Simulation summary

Crystal	Space group	Method	V/N [Å3/atom]
Tl3CdSbO5	P1	r2SCAN+rVV10	18.8